Computed values

| Crystal | System | Functional | Remark | Quadrupole coupling C_Q of ¹⁷O [MHz] |
|---|---|---|---|---|
| amorphous InGaZnO4 of low density (4.75 g/cm³) | O atom (bonded to 1 In and 2 Ga at 1.86 to 2.12 Å), defect-free, quenched sample 6 | LAK on r2SCAN geometries | such values missed their lab check; a learned potential made the glass | 4.73 |